amorphous SiO$_2$ surface bearing 4.1 OH per square nanometer, etch step (*O)Si(OH)3 + H2O(g) → *OH + Si(OH)4(g) (H2O breaking the last Si-O back bond; once the site has reacted with 2 H2O), Si site, reactant r(Si-O) = 1.61, 1.61, 1.63, 1.65 Å, rupture of the 1.63 Å bond, A$_{cell}$ = 1.45 nm² / HSE06-D3(BJ)//r²SCAN+rVV10 with a CCSD(T) cluster correction (remark: not checked against measurements; a better way to the gas may need less; one patch of a glass that a learned potential made; one site of one small amorphous model; the surface is metastable, as it has a lower form) / energy required to desorb the volatile reaction product 1.39 eV